Task: estimate the hybrid DFT (HSE06) result for Sr2PtH6 (space group Cmce).
Answer: theoretical band gap 2.05 eV

Task: estimate the DFT (r2SCAN) result for intermetallic Ba2SrZn (space group P4/mmm).
Answer: elastic constant (C11) 32.1 GPa, elastic constant (C12) 5.3 GPa, elastic constant (C13) 8.5 GPa, elastic constant (C33) 22.5 GPa, elastic constant (C44) 9.0 GPa and elastic constant (C66) 8.2 GPa

Q: What does r2SCAN+U give for NiMn2Fe3P6O24 (space group P1)?
A: The formation energy is -2.12 eV/atom.

Q: What does DFT (r2SCAN) give for intermetallic SrCa2Pt2 (space group P4/mbm)?
A: The colour CIELAB (L*) is 76, the colour CIELAB (a*) is -1, the colour CIELAB (b*) is 4 and the colour CIELAB (C*) is 4.